First-principles data

crystal, symmetry, system, method, remark, result, experiment
ZnSiO3, C2/m, -0.75% uniaxial strain along [010], GLLB-SC, -, average electron effective mass 0.39 m_0, -
zirconium disulfide, -, 2D form, DFT (PBEsol), -, valence band maximum below the vacuum level 6.4 eV, -
CN3Ti4, "Pmmm, orthorhombic", -2% biaxial strain in the (010) plane, DFT-LDA, -, maximum first-shell C–neighbour separation r_max 2.115 Å; strain perpendicular to the (010) plane 1.024 %, -
NbS2Se6W3, "Cm, monoclinic", "+1.6% biaxial strain in the (001) plane, other dimensions held", PBE+D3(BJ), "doubtful: the average over energy may be far from the value at the Fermi level itself, and can even change the other way", "near-Fermi-level density of states (DOS, window half-width ≈ 0.4 eV) 0.270 states/eV per atom", -
EuPdCdCu, F-43m, -, rSCAN, doubtful, "near-Fermi-level density of states (DOS, window half-width ≈ 0.2 eV) 1.119 states/eV per atom; spin polarization ratio near the Fermi energy 68.42 %", -
Bi2FeSe4, -, "2D form, +3% biaxial strain in its plane", WC, -, calculated band gap 0.0 eV, -
MnNi2, P-3m1, -, MEAM (force field), -, "C44 60.29 GPa; ν_VRH 0.315; speed of sound (longitudinal, polycrystalline) 5.562 km s⁻¹; isotropic aggregate V_S 2.888 km s⁻¹; Debye temperature (elastic) 427.0 K", -
germanium carbide, "Pnnm, orthorhombic", -, GFN1-xTB (tight binding), -, lowest Γ-point phonon frequency excluding acoustic modes (imaginary reported as negative) 113.1 cm⁻¹, -
As2GeOSi, "P21, monoclinic", -, rSCAN, doubtful: it includes the strain energy of another functional's geometry, E_f -0.6 eV per atom, -
Al2GaSb3, "Imm2, orthorhombic", +1.5% uniaxial strain along [010], DFT (PBEsol), -, lattice parameter a 4.352 Å; cell length b 13.24 Å; lattice constant c 6.098 Å; calculated density 4.619 g/cm^3; nearest-neighbor distance averaged over all atoms 2.662 Å; minimum first-shell distance around Al 2.669 Å, -
BaO9Sn3Sr2, "P4/mmm, tetragonal", -, r2SCAN meta-GGA, -, E_f -2.5 eV per atom, -
B2CoFe2Pt, "Fmm2, orthorhombic", -, DFT (PBE), -, magnetization M 0.8 μ_B/atom, -
AlO6Sb2Ti, "Pmm2, orthorhombic", -, HSEsol, -, magnetization M 0.1 μ_B/atom, -
N6NbTa4V, "P-6, hexagonal", -, r2SCAN meta-GGA, -, average volume per atom 11 Å³/atom, -
CdCrTe2, "R3m, rhombohedral", -, DFT (PBEsol), -, "near-Fermi-level density of states (DOS, window half-width ≈ 0.2 eV) 0.529 states/eV per atom; average Fermi velocity 3.324 10⁵ m/s; spin polarization ratio near the Fermi energy 100 %; highest spin moment of any atom 3.603 μB", -
HfO6Pb2Ti, "Amm2, orthorhombic", -, DFT (PBEsol), -, calculated E_g^dir 2.239 eV, -
A15 triniobium tin, "Pm-3n, cubic", at 9 GPa, DFT (PBEsol), -, lattice parameter a 5.178 Å; calculated density 9.509 g/cm^3; nearest-neighbor distance averaged over all atoms 2.665 Å; minimum first-shell distance around Sn 2.894 Å; maximum first-shell Sn–neighbour separation r_max 2.894 Å; ΔV/V -4.561 %, "Nb3Sn (Pm-3n) at ambient pressure: density 8.92 g/cm³; Nb3Sn (beta-W type, Pm-3n) at ambient pressure: a = 5.29 Å (75.1 at.% Nb)"
FeK2Nb5O15, "Cmmm, orthorhombic", -, PBE+U, -, average volume per atom 14 Å³/atom, -
silver tantalate, "R-3c, rhombohedral", -, DFT (PBEsol), -, "calculated density 9.344 g/cm^3; nearest-neighbor distance averaged over all atoms 2.066 Å; lattice parameter a 5.478 Å; lattice constant c 13.82 Å; ⟨d_NN⟩ (Ag site, 6-fold coordination) 2.590 Å", AgTaO3 (perovskite type): density 9.244 g/cm³ (X-ray cell volume)
BeTa2, "I4/mcm, tetragonal", -, revTPSS, -, "near-Fermi-level density of states (DOS, window half-width ≈ 0.2 eV) 0.688 states/eV per atom", -
NbReS4, "P-6m2, hexagonal", -, PBE+D3(BJ), -, lowest Γ-point phonon frequency excluding acoustic modes (imaginary reported as negative) 30.50 cm⁻¹, -
Ba2O6PbSn, "P4/mmm, tetragonal", -, DFT (PBEsol), doubtful, shear modulus (VRH average) 79.93 GPa; E_Hill 198.1 GPa; C11 247.9 GPa; C12 65.42 GPa; C13 65.90 GPa; C33 247.6 GPa, -
As2GaIn3Sb2, "P-4m2, tetragonal", -, HSE06 hybrid DFT, -, calculated band gap 0.0 eV, -
As4Cd2GeSn, "C2, monoclinic", -, DFT (PBEsol), -, average volume per atom 27 Å³/atom, -